Computed values

| Crystal | System | Functional | Remark | I<sub>IR</sub> per cell (E ⊥ surface) [km/mol] |
|---|---|---|---|---|
| Si(100)-(2×1) with coadsorbed OH and H (one pair per dimer, all OH along one edge of the dimer row) | band of the antisymmetric C-H stretch of CH3 bonded to Si (6 modes per cell) at the reacting site after the step O-H* + SiMe3(NMe2) → O-SiMe3* + HNMe2, A<sub>cell</sub> = 1.2 nm² | DFT (PBEsol) | not checked against measurements; the product may have lower forms | 8.4 |
| amorphous SiO<sub>2</sub> with a surface OH density of 4.1 nm⁻² | band of the rock of CH3 bonded to Si (mixed with the symmetric Si-O stretch of O bonded to two Si; the 2nd highest in wavenumber of 3 such; 2 modes per cell) at the reacting site after the step O-H* + O-SiMe2(NMe2)* → (O)2SiMe2* + HNMe2 (earlier: SiMe2(NMe2)2 binds at O-H and loses NMe2 as HNMe2), A<sub>cell</sub> = 1.5 nm² | r2SCAN+rVV10 | not checked against measurements; one small patch, and a learned potential made the glass; the product may have lower forms | 0.0 |